Calculated properties

1T-TiSe₂, point defect Ge_Ti, 1 in every 9 substituted
functional: SevenNet-l3i5 (machine-learned potential)
remark: doubtful: it includes the strain energy of another functional's geometry
substitution energy: 2.9 eV

Zr₃Pd₂Al (P4/mmm, no. 123), point defect Hf_Zr (next to 4 Al, 4 Pd and 4 Zr), 1 in every 12 substituted
functional: vdW-DF3-opt2
remark: doubtful: it includes the strain energy of another functional's geometry
substitution energy: 0.1 eV

BaMoO₄ (C2/c, no. 15), point defect As_Mo, 1 in every 4 substituted
functional: DFT (LDA)
remark: doubtful: it includes the strain energy of another functional's geometry
substitution energy: 5.5 eV

Ti3VCN3 (R3m), B substituting for N (site 2 of 3), 1 in 12
functional: DFT-r2SCAN
substitution energy: 2.0 eV

TaWGeSi₃ (P4mm, no. 99), vanadium incorporated on the W sublattice, 1 in every 4 substituted
functional: DFT-HSE06
substitution energy: -0.4 eV

TiO (P6̄2m, no. 189), point defect Cr_Ti (3-fold site), 1 in every 18 substituted
functional: DFT-HSE06
substitution energy: 2.9 eV

Sc5As4S (I4/m), Sb substituting for As, 1 in 16
functional: DFT-HSE06
substitution energy: 1.4 eV

LaAuS2 (Pnnm), Cl substituting for S, 1 in 16
functional: DFT-HSE06
remark: doubtful: it includes the strain energy of another functional's geometry
substitution energy: 1.0 eV